Calculated properties

At the HSE06 hybrid DFT level, an O vacancy in amorphous Ga-Zn oxide (Ga:Zn = 1:2) (mean over 4 sites with 4 Zn around the O site) (remark: a learned potential made the glass; not checked against measurements; the RPA puts such levels lower in energy) shows an E$_c$ − ε(0/2+) of 0.24 eV and a (+2/0) charge transition level below the conduction band minimum, after any downhill hop in each charge state of 0.18 eV. According to HISS, O interstitial in amorphous In-Ga-Zn-O (In:Ga:Zn = 1:1:2) (at a site where it rests at charge 0 as a peroxide ion, with O bonded to In at 2.17 Å, Zn at 2.25 Å, In at 2.31 Å, and O bonded to Zn at 1.95 Å, In at 2.12 Å) (remark: a learned potential made the glass; not checked against measurements, and a related check on crystals missed; a single hole may be bound too weakly; one site in one model) has an E$_c$ − ε(-/0) of 1.11 eV, an E$_c$ − ε(2-/-) of 2.21 eV, an ε(-/0) − E$_v$ of 2.26 eV and an ε(2-/-) − E$_v$ of 1.16 eV. At the HSE06 (relaxed in HSE06) level, the F-for-O substitution in amorphous In-Ga oxide with 2 In to every 1 Ga (on a host O site, original nearest neighbours Ga (1.87 Å), Ga (1.89 Å), In (2.41 Å) and In (2.47 Å)) (remark: a learned potential made the glass; not checked against measurements; one site in one model; one of its charges may have a lower form; includes a lasting rearrangement of the glass) shows an E$_c$ − ε(-/+) of -0.51 eV. At the HISS level, the F-for-O substitution in amorphous In-Zn oxide with 1 In to every 1 Zn (site: O, original bonds: O–Zn 1.86 Å, O–Zn 1.88 Å, O–In 2.07 Å) (remark: a learned potential made the glass; not checked against measurements; one site in one model; one of its charges may have a lower form) shows an E$_c$ − ε(-/+) of -0.28 eV.